Computed values

r2SCAN meta-GGA predicts that AgTeF6 (P-31c) has a worst-axis resistivity scaling figure of merit ρ0 × λ of 50.3 ×10⁻¹⁶ Ω m².